Simulation summary

a free-standing (011) film of 8 cation layers cut from polar orthorhombic (Pca21) Hf0.5Zr0.5O2, polar axis c, Hf and Zr in alternate planes, with 3 × (O added as a peroxide) on each face per 37 Å² cell / r2SCAN+rVV10 (remark: the same calculation in HSE06 missed its lab check; the k-mesh can miss a band edge) / bulk-referenced IP on the positive side of the polarization 7.78 eV / ionisation energy I from bulk Ev at the surface with negative bound charge 8.95 eV
antipolar Pbca ZrO2 (210) slab in vacuum (8 cation layers), indexed in a 10.1 × 5.3 × 5.1 Å basis, double-sided H2O adsorption, 6 per side per 74 Å² cell / r2SCAN+rVV10 (remark: not checked against measurements; sensitive to the arrangement of H; the k-mesh can miss a band edge) / ionization energy averaged over both surfaces 6.39 eV / electron affinity averaged over both surfaces 1.97 eV / theoretical band gap Eg (counting any surface states) 4.42 eV
a free-standing (101) film of 8 cation layers cut from polar orthorhombic (Pca21) HfO2, polar axis c, with 4 H2O taken up on each face per 36 Å² cell / r2SCAN+rVV10 (remark: not checked against measurements; it may have no barrier to the lower form; some molecules are loosely bound and turn easily; sensitive to the arrangement of H; only metastable; the k-mesh can miss a band edge) / IP (P⁻ surface) 6.01 eV / electron affinity χ of the negatively poled surface 2.62 eV